Calculated properties

compound & space group & case & functional & remark & result \\
\hline
Au2ZnGeS2Se2 & Fmm2 & - & MS2 & - & density of states within about 0.2 eV of the Fermi level 0.046 states/eV per atom \\
CSe₂ & P4₂/mnm & - & MACE-MPA-0+D3(BJ) (machine-learned potential) & - & formation energy 0.70 eV/atom \\
CsUZrTe5 & Pmma & +0.75% shear strain between [001] and [010] & TM & - & density of states within about 0.4 eV of the Fermi level 0.578 states/eV per atom; spin polarisation near the Fermi level 51.37 %; largest spin moment on one atom 2.013 μB \\
La2Ni4CuSi3 & P-4m2 & -1.5% biaxial strain in the (110) plane, other dimensions held & PBEsol & - & reflectance at 589 nm 53.72 %; refractive index at 589 nm 2.559; extinction coefficient at 589 nm 3.074; refractive index at 193 nm 1.600; extinction coefficient at 193 nm 1.994 \\
Ga₇P₂Bi₂Sb₃ & R3m & - & PET-OMat-S (machine-learned potential) & - & bulk modulus 45 GPa \\
CaSnBr₄ & C2/m & - & LDA & - & mean electron effective mass 0.51 m_e \\
Cd2Zn3Te5 & I-4m2 & - & PET-OMat-S (machine-learned potential) & - & lowest optical phonon at the zone centre (negative if imaginary) 33.34 cm⁻¹ \\
Mg2LaTaO6 & R-3 & - & N12 & - & volume 12.5 Å³/atom \\
PbBr₄ & C2/c & under 8 GPa & QSGW & - & theoretical band gap 2.70 eV \\
cubic perovskite SrFeO₃ & Pm3̄m & biaxial ε∥ = +2%, (111) plane & r2SCAN & - & volume 11.6 Å³/atom \\
Al₂TiO₅ & Pnnm & biaxial ε∥ = +3%, (010) plane & PBEsol & - & theoretical smallest direct gap 3.595 eV \\
W₂S₂SeTe & P3m1 & biaxial ε∥ = -2%, (0001) plane & GW (G₀W₀@LDA) & - & theoretical smallest direct gap 1.843 eV \\
ordered Mo₀.₅W₀.₅Al₅ & P312 & - & PET-OMat-S (machine-learned potential) & - & formation energy -0.19 eV/atom \\
Ti₃Ru & Fm3̄m & under 10 GPa & SCAN & - & theoretical band gap 0.00 eV \\
Cs₂MnF₄ & I4/mmm & - & r²SCAN+rVV10 & not the ground state & volume 19.2 Å³/atom \\
HgZn₃S₂Se₂ & R3m & - & Stillinger-Weber (force field) & - & volume 22.5 Å³/atom \\